Simulation summary

carbon interstitial (C_i) in the vicinity of the SiO2–4H-SiC(11-20) interface, 0.9 Å into the amorphous SiO2 from interface 1, bonded to 1 C + 2 Si at charge +2, bonded to 1 C + 2 Si at charge -2 by HSE06 hybrid DFT (remark: one site in one model; includes a wider rearrangement of the stack; the defect moves or rebonds away from this site; not converged with the cell's size; this method missed its lab check) => vertical (-1 → -2) level relative to the valence band maximum of 4H-SiC 3.35 eV, Franck-Condon shift in the final state of the -1 → -2 charge transition 0.46 eV, vertical (-2 → -1) level relative to the valence band maximum of 4H-SiC 2.35 eV, Franck-Condon shift in the final state of the -2 → -1 charge transition 0.54 eV, offset ΔQ of the potential energy minima in the configuration coordinate diagram, -1/-2 1.2 amu^½ Å